DFT results

Task: estimate the rev-vdW-DF2 result for Mo(C$_6$H$_6$)(CO)$_3$ (solid) (crystalline molecular solid, P21/m symmetry, primitive-cell Z = 2) (remark: this method missed its lab check on differences between like compounds).
Answer: change in zero-point energy on sublimation -4.5 kJ/mol

Q: What does rev-vdW-DF2 give for solid Mo(C8H10)(CO)3 (C8H10 has SMILES Cc1cccc(C)c1) (molecular solid in P21/m, primitive cell of 2 formula units, assumed to pack like the corresponding chromium compound) (remark: this method missed its lab check on differences between like compounds)?
A: The change in zero-point energy on sublimation is -3.9 kJ/mol.

Task: estimate the rev-vdW-DF2 result for solid Ga(C3H9As)Br3 (C3H9As has SMILES C[As](C)C) (crystalline molecular solid, P21/m symmetry, primitive-cell Z = 2) (remark: this method missed its lab check on differences between like compounds).
Answer: change in zero-point energy on sublimation -2.2 kJ/mol

Task: estimate the rev-vdW-DF2 result for the formation of gas-phase Re$_2$(CO)$_{10}$ from crystalline Re$_2$(CO)$_{10}$ (crystalline molecular solid, C2/c symmetry, primitive-cell Z = 2) (remark: this method missed its lab check on differences between like compounds).
Answer: change in zero-point energy on sublimation -3.7 kJ/mol

Task: estimate the rev-vdW-DF2 result for Pd(C5H7O2)2(cr) (crystalline molecular solid, P21/c symmetry, primitive-cell Z = 2) (remark: this method missed its lab check on differences between like compounds).
Answer: change in zero-point energy on sublimation -4.8 kJ/mol

Task: estimate the rev-vdW-DF2 result for the formation of gas-phase Mo$_4$F$_{20}$ from crystalline Mo$_4$F$_{20}$ (molecular solid crystallizing in C2/m, primitive cell containing 1 formula unit) (remark: this method missed its lab check on differences between like compounds).
Answer: change in zero-point energy on sublimation -3.2 kJ/mol

Task: estimate the rev-vdW-DF2 result for the sublimation Sn2(OiPr)2Cl2(s) → Sn2(OiPr)2Cl2(g) (crystalline molecular solid, P21/c symmetry, primitive-cell Z = 2) (remark: this method missed its lab check on differences between like compounds).
Answer: change in zero-point energy on sublimation -3.4 kJ/mol

Q: What does rev-vdW-DF2 give for solid W(dmamp)2(NtBu)2 (crystalline molecular solid, P$\bar{1}$ symmetry, primitive-cell Z = 2) (remark: this method missed its lab check on differences between like compounds)?
A: The change in zero-point energy on sublimation is -2.8 kJ/mol.

Task: estimate the rev-vdW-DF2 result for the release of one mole of TaBr$_5$ gas from 1/2 mol of crystalline Ta$_2$Br$_{10}$ (crystalline molecular solid, C2/m symmetry, primitive-cell Z = 3) (remark: this method missed its lab check on differences between like compounds).
Answer: change in zero-point energy on sublimation -1.7 kJ/mol

Q: What does rev-vdW-DF2 give for the sublimation 1/2 Ga2(C8H18As)2(Et)4(s) → GaAsC12H28(g) (C8H18As has SMILES CC(C)(C)[As-]C(C)(C)C) (molecular solid in P2/c, primitive cell of 2 formula units, assumed to pack like the corresponding indium compound) (remark: this method missed its lab check on differences between like compounds)?
A: The change in zero-point energy on sublimation is -7.3 kJ/mol.

Task: estimate the rev-vdW-DF2 result for solid C2H10BN (SMILES [BH3-][NH+](C)C) (crystalline molecular solid, P21/c symmetry, primitive-cell Z = 4) (remark: this method missed its lab check on differences between like compounds).
Answer: change in zero-point energy on sublimation -4.1 kJ/mol

Q: What does rev-vdW-DF2 give for solid Sn(C10H22Se2)Cl4 (C10H22Se2 has SMILES CCCC[Se]CC[Se]CCCC) (crystalline molecular solid, C2/c symmetry, primitive-cell Z = 2) (remark: this method missed its lab check on differences between like compounds)?
A: The change in zero-point energy on sublimation is -3.7 kJ/mol.

Task: estimate the rev-vdW-DF2 result for solid Cr(C6H6)(CO)3 (molecular crystal, space group P21/m, 2 formula units per primitive cell) (remark: this method missed its lab check on differences between like compounds).
Answer: change in zero-point energy on sublimation -4.1 kJ/mol

Q: What does rev-vdW-DF2 give for solid Cu(C7H11N2)(C5H12Si) (C7H11N2 has SMILES CC([NH-])=CC1=NCCC1, C5H12Si has SMILES C=C[Si](C)(C)C) (crystalline molecular solid, P21/c symmetry, primitive-cell Z = 4) (remark: this method missed its lab check on differences between like compounds)?
A: The change in zero-point energy on sublimation is -3.3 kJ/mol.

Task: estimate the rev-vdW-DF2 result for Re(C$_5$H$_5$)(CO)$_3$ (solid) (molecular solid in P21/c, primitive cell of 4 formula units, assumed to pack like the corresponding manganese compound) (remark: this method missed its lab check on differences between like compounds).
Answer: change in zero-point energy on sublimation -3.4 kJ/mol

Q: What does rev-vdW-DF2 give for solid Ga(acac)(Me)2 (molecular solid in P$\bar{1}$, primitive cell of 2 formula units, assumed to pack like the corresponding indium compound) (remark: this method missed its lab check on differences between like compounds)?
A: The change in zero-point energy on sublimation is -4.6 kJ/mol.

Task: estimate the rev-vdW-DF2 result for GeI$_4$ (solid) (molecular crystal, space group Pa-3, 8 formula units per primitive cell, hypothetical packing copied from the Si analogue) (remark: this method missed its lab check on differences between like compounds).
Answer: change in zero-point energy on sublimation -0.9 kJ/mol

Task: estimate the rev-vdW-DF2 result for solid Ga(dmap)2Cl (crystalline molecular solid, P$\bar{1}$ symmetry, primitive-cell Z = 2) (remark: this method missed its lab check on differences between like compounds).
Answer: change in zero-point energy on sublimation -3.2 kJ/mol

Task: estimate the rev-vdW-DF2 result for the sublimation 1/2 Al2(NEt2)2H4(s) → AlC4H12N(g) (molecular crystal, space group P21/c, 2 formula units per primitive cell) (remark: this method missed its lab check on differences between like compounds).
Answer: change in zero-point energy on sublimation -6.8 kJ/mol

Task: estimate the rev-vdW-DF2 result for solid Al(C7H9N)Cl3 (C7H9N has SMILES Cc1cncc(C)c1) (molecular solid in P$\bar{1}$, primitive cell of 2 formula units, assumed to pack like the corresponding gallium compound) (remark: this method missed its lab check on differences between like compounds).
Answer: change in zero-point energy on sublimation -3.7 kJ/mol

Task: estimate the rev-vdW-DF2 result for the sublimation 1/2 Ga2(C5H10N)2H4(s) → GaC5H12N(g) (C5H10N has SMILES C1CC[N-]CC1) (crystalline molecular solid, P21/c symmetry, primitive-cell Z = 2) (remark: this method missed its lab check on differences between like compounds).
Answer: change in zero-point energy on sublimation -5.5 kJ/mol

Task: estimate the rev-vdW-DF2 result for solid C12H32N4Si (SMILES CC(C)N[Si](NC(C)C)(NC(C)C)NC(C)C) (molecular crystal, space group C2, 1 formula unit per primitive cell) (remark: this method missed its lab check on differences between like compounds).
Answer: change in zero-point energy on sublimation -7.5 kJ/mol

Task: estimate the rev-vdW-DF2 result for HfBr$_4$ (solid) (molecular crystal, space group Pa-3, 8 formula units per primitive cell, hypothetical packing copied from the Ti analogue) (remark: this method missed its lab check on differences between like compounds; the real compound may be bridged, and far less volatile).
Answer: change in zero-point energy on sublimation -1.2 kJ/mol

Q: What does rev-vdW-DF2 give for Co(C5H7O2)3(cr) (crystalline molecular solid, P21/c symmetry, primitive-cell Z = 4) (remark: this method missed its lab check on differences between like compounds)?
A: The change in zero-point energy on sublimation is -7.2 kJ/mol.

Task: estimate the rev-vdW-DF2 result for SiH$_4$ (solid) (molecular crystal, space group P212121, 4 formula units per primitive cell, hypothetical packing copied from the Ge analogue) (remark: this method missed its lab check on differences between like compounds; the crystal has an imaginary mode).
Answer: change in zero-point energy on sublimation -3.4 kJ/mol